Compound	Space group	Case	Method	Remark	Heat of formation [eV per atom]	experimental value
monoclinic Sb₄Se₃SI₄	Pm, #6	-	r2SCAN+rVV10	doubtful: it includes the strain energy of another functional's geometry	-0.50	-
orthorhombic PtPdGeSi	Pmn2₁, #31	-	PET-MAD-S 1.6 (machine-learned potential)	-	-0.54	-
Si₆As₅P	-	ultrathin sheet	PBE+D3(BJ)	doubtful: it includes the strain energy of another functional's geometry	0.01	-
rhombohedral YScGa₂O₆	R3, #146	-	PBE	doubtful: it includes the strain energy of another functional's geometry	-2.59	-
orthorhombic MoReS₄	Pmma, #51	-	PBE+D3(BJ)	-	-0.73	-
orthorhombic ordered HfSn₀.₅Si₀.₂₅Ge₀.₂₅O₄	Pmmm, #47	-	PBE	-	-2.64	-
rhombohedral Al₂NP	R3m, #160	-	PW91	-	-0.78	-
rhombohedral ordered Sn₀.₂₅Si₀.₂₅Ge₀.₅	R3m, #160	-	PBEsol	-	0.08	-
hexagonal Pd₂Ge	P6̄2m, #189	-	PBEsol	-	-0.58	-
Cd6SSe3Te2	P3m1	-	LDA	doubtful: it includes the strain energy of another functional's geometry	-0.46	-
stishovite (silicon dioxide)	P4₂/mnm, #136	-	PBE	-	-2.62	formation enthalpy = -874.4 kJ/mol, or -3.0207 eV/atom (stishovite, 298 K)
trigonal ScGe₂SbSe₅	P3m1, #156	-	rev-vdW-DF2	-	-0.65	-
tetragonal LaGe₂NbO₈	I4̄m2, #119	-	MACE-MPA-0 (machine-learned potential)	-	-2.37	-
alpha-platinum(IV) oxide	P3̄m1, #164	ultrathin sheet, 1L nanosheet	WC	doubtful: it includes the strain energy of another functional's geometry	-0.52	-
tetragonal Mn₂FeCo	P4mm, #99	-	PBE	-	0.04	-
monoclinic TiGeSi	C2/c, #15	-	r²SCAN	-	-0.44	-